Calculated properties

[r2SCAN meta-GGA] Ba-Pd-Pt-Au compound Ba8PdPt2Au (P2/m): EFG Vzz (Au) = 11.8 ×10²¹ V/m², asymmetry parameter of the electric field gradient at Au = 0.19, size of the Au NMR quadrupolar coupling CQ = 156 MHz, frequency of the uppermost Au NQR line = 78.2 MHz
[r2SCAN+SOC] Fe-Pt-Cu compound Fe2Pt4Cu3 (C2/m): magnetocrystalline anisotropy energy per unit volume = 0.89 MJ/m³, magneto-crystalline anisotropy energy E_MCA = 0.34 meV per magnetic atom, anisotropy field = 3.0 T, magnetic hardness parameter = 1.43, theoretical maximum energy product = 109 kJ/m³
[r2SCAN meta-GGA] BaBi2Ga2O7 (barium bismuth gallium oxide) (C2): Ba a-axis RMS displacement at 298 K = 0.112 Å, square root of the b-axis mean-square displacement of Ba at 298 K = 0.119 Å, √⟨u_c²⟩ of Ba at 298 K = 0.108 Å, Bi a-axis RMS displacement at 298 K = 0.101 Å, square root of the b-axis mean-square displacement of Bi at 298 K = 0.103 Å, √⟨u_c²⟩ of Bi at 298 K = 0.105 Å
[r2SCAN meta-GGA] SrNiN (P42/mmc): cell volume per atom = 16.6 A^3/atom
[r2SCAN meta-GGA] La-Zn-In compound La4ZnIn2 (R-3m): Curie-Weiss temperature θCW = 71 K
[r2SCAN+SOC] D023 HfAl3, hole transport (remark: The undoped crystal's own electrons and holes change the coefficient by 10 μV/K or more up to 10²¹ per cm³ at 300 K, up to 10²¹ at 600 K and up to 10²¹ at 900 K, and the second set's often at heavier doping and lower temperature too. Those values, of which some even have their sign reversed, hang on the overlap, and on giving electrons and holes the same relaxation time): thermopower at 900 K for a doping level of 1e+18 cm⁻³ = -3 μV K⁻¹, thermopower at 900 K for a doping level of 1e+19 cm⁻³ = -3 μV K⁻¹, thermopower at 900 K for a doping level of 1e+20 cm⁻³ = -3 μV K⁻¹
[r2SCAN meta-GGA] BaPdPtAu3 (P-6m2): size of the Au NMR quadrupolar coupling CQ = 377 MHz, frequency of the uppermost Au NQR line = 197 MHz
[r2SCAN meta-GGA] Mg-Pt-In compound Mg6PtIn3 (Pnnm): EFG Vzz (Pt) = 11.3 ×10²¹ V/m², asymmetry parameter of the electric field gradient at Pt = 0.25
[HSE06 hybrid DFT] amorphous La40O60, point defect Cu_La, site-to-site average (remark: this method failed its lab check; a learned potential made the glass): E(−1/−2) - E_VBM = 2.19 eV, E_CBM - E(−1/−2) = 2.59 eV
[r2SCAN meta-GGA] Zr3Ni4Bi2Sb2 (zirconium nickel bismuth antimonide) (I-42m): polaron-renormalized hole effective mass = 1.2 m_0
[r2SCAN+rVV10] Ag2CdSnTe2Se2 (Fmm2): single-axis rms displacement u_rms (Ag, 298 K) = 0.219 Å, single-axis rms displacement u_rms (Cd, 298 K) = 0.168 Å, single-axis rms displacement u_rms (Sn, 298 K) = 0.127 Å, single-axis rms displacement u_rms (Te, 298 K) = 0.160 Å, single-axis rms displacement u_rms (Se, 298 K) = 0.150 Å
[r2SCAN meta-GGA] Fe5Al4Si (iron aluminum silicide) (P4/mmm): ħω_p = 2.94 eV, root-mean-square Fermi velocity = 3.25 ×10⁵ m/s, ρ0 × λ = 19.8 ×10⁻¹⁶ Ω m², plasma frequency along the direction where it is lowest = 2.34 eV, max. plasma freq. = 3.20 eV, electrical resistivity times electron mean free path (ρ·λ) for transport along the best axis = 15.9 ×10⁻¹⁶ Ω m²